DFT results

Within HSE, a (10-10) slab of hexagonal Y₃Ir₂NiAl₃ [P-62m] (6.0 Å thick) is found to have a calculated band gap of 0.0 eV.

A (11-20) slab of trigonal KCdSbCl₆ [P312] (3.4 Å thick) was studied in N12-SX, where its calculated band gap equals 3.3 eV.

Within MGGAC, a (001) slab of monoclinic Ag₂Al [C2/c] (11.5 Å thick) is found to have a calculated band gap of 0.0 eV.

A (0001) slab of hexagonal plutonium(III) chloride [P6₃/m] (8.3 Å thick) was studied in GGA-PBEsol (remark: doubtful), where its calculated band gap equals 0.0 eV.

UAl3 [Pm-3m] was studied in HSEsol (remark: not the ground state), where its calculated band gap equals 0.0 eV. Experimentally, UAl3 (Pm-3m) has a band gap of 0 eV (a metal, no gap).

Within MS0, a (110) film of CaLaS2 (about 12 Å thick ({100} on the underlying cubic axes), with Sr for the outermost Ca) is found to have a calculated band gap of 0.0 eV.

The (100) surface of Sc4AsS3 [I4/mmm] (13.1 Å film) was studied in HSE, where its calculated band gap equals 0.0 eV.

tetragonal Ti₆MoCu [I4/mmm] was studied in HSE, where its calculated band gap equals 0.0 eV.

Within HSE, the (110) surface of MgSc2Fe [P4/mmm] (6.6 Å film) is found to have a calculated band gap of 0.0 eV.

Within HSE12, a (010) slab of orthorhombic HgZn₂S₃ [Cmc2₁] (10.2 Å thick) is found to have a calculated band gap of 2.4 eV.

Within HSE, the (0001) surface of Y2Se3 [R-3c] (9.6 Å film) is found to have a calculated band gap of 3.0 eV.

Within GGA-PBEsol, a (110) slab of tetragonal Ir₃Rh₅ [P4/mmm] (3.8 Å thick) is found to have a calculated band gap of 0.0 eV.

Within HSE12s, the (010) surface of Ca3Mg2In3 [Immm] (12.3 Å film) is found to have a calculated band gap of 0.0 eV.

Within vdW-DF-cx, a (010) film of Pd₈AgZn₂ (roughly 10 angstroms thick, using the ordered phase's crystallographic axes, outermost palladium atoms replaced by gold) is found to have a calculated band gap of 0.0 eV.

A (001) slab of orthorhombic ScHfNi [Pnma] (3.8 Å thick) was studied in HSE, where its calculated band gap equals 0.0 eV.

monoclinic Y₂Rh₂Zn [C2/c] was studied in HSE12s, where its calculated band gap equals 0.0 eV.